First-principles data

| Compound | System | Functional | Remark | Bond dissociation energy at 0 K [eV] |
|---|---|---|---|---|
| gas-phase dissociation Ru(CO)2(tBu-dad) → Ru(CO)2 + tBu-dad | tBu-dad: 1,4-di-tert-butyl-1,4-diazabutadiene | r²SCAN-D4//ωB97X-D3(BJ) | not checked against measurements; a ground state's spin is unsure | 3.04 |
| gas-phase dissociation PhPO3H2 → C6H6O3P (SMILES [O]P(=O)(O)c1ccccc1) + H | parent molecule: phenylphosphonic acid | CCSD(T)//ωB97X-D3(BJ) | not checked against measurements | 4.91 |
| the gas-phase dissociation CoCp(CO)(OH2) → CoCp(OH2) + CO | - | ωB97M-V//ωB97X-D3(BJ) | not checked against measurements; a ground state's spin is unsure | 1.25 |
| the gas-phase dissociation Co(CO)2(NO)(PH3) → Co(CO)(NO)(PH3) + CO | - | CCSD(T)//ωB97X-D3(BJ) | not checked against measurements; some of this molecule's thresholds have a large triples correction | 1.77 |
| gas-phase dissociation Se(NEtMe)2 → Se(NEtMe) + NEtMe | - | B2GP-PLYP-D3(BJ)//ωB97X-D3(BJ) | not checked against measurements | 1.74 |
| gas-phase dissociation Mo(NtBu)Br → Mo(NtBu) + Br | - | CCSD(T)//ωB97X-D3(BJ) | not checked against measurements; some of this molecule's thresholds have a large triples correction; a ground state's spin is unsure; spin-contaminated | 4.34 |
| gas-phase dissociation TeCl(OtBu) → TeCl + OtBu | - | CCSD(T)//ωB97X-D3(BJ) | not checked against measurements | 2.42 |
| gas-phase dissociation Pt(MeCp)HMe2 → Pt(MeCp)HMe + CH3 | - | PBE0-D3(BJ)//ωB97X-D3(BJ) | not checked against measurements | 2.28 |